Calculated properties

Compound & Space group & Theory & Bulk modulus K [GPa] \\
\hline
K3F2Br & Immm & SG4 & 20 \\